Calculated properties

CdBiAsO5 (P-1), +3% biaxial strain in the (001) plane / r²SCAN / strain energy: 7.519 meV atom⁻¹ / average in-plane normal stress (+ tensile, − compressive): 2.839 GPa
W2MoCrN4 (P-6) / PBEsol+DMFT / largest screened d-shell local moment in the paramagnetic phase: 0.946 μB / largest unscreened (instantaneous) d-shell local moment: 2.163 μB / quasiparticle mass renormalisation: 1.466